{"formula": "cubic magnesia (MgO)", "sg": "Fm-3m", "case": "vanadium-on-magnesium substitution, charge +1, spin 1, about D4h symmetry, nucleus: Mg with 6 O at 2.08 to 2.13 Å, 3.0 Å from the atom with the most spin, mean of 8 alike", "xc": "r2SCAN on HSE06 geometries", "remark": "the isotropic part lacks core polarization", "²⁵Mg isotropic hyperfine coupling constant [MHz]": -0.48, "anisotropic ²⁵Mg hyperfine coupling constant b (A∥ = a + 2b) [MHz]": -0.17}